First-principles data

PbMgSeTe (space group R3m) by AM05 => atomic volume 28 Å3/atom